Simulation summary

Within r2SCAN+rVV10, SrLaAgSeS2 [Cmcm] is found to have a mean Bader atomic volume of silver of 20.0 Å3, a mean Bader atomic volume of strontium of 19.8 Å3, a mean Bader atomic volume of lanthanum of 20.9 Å3, a mean Bader atomic volume of selenium of 31.5 Å3 and a mean Bader atomic volume of sulfur of 31.6 Å3.
Ag2AuPS4 [Fmm2] was studied in r2SCAN, where its mean Bader atomic volume of silver equals 21.3 Å3, its mean Bader atomic volume of gold equals 27.3 Å3, its mean Bader atomic volume of phosphorus equals 11.2 Å3 and its mean Bader atomic volume of sulfur equals 24.3 Å3.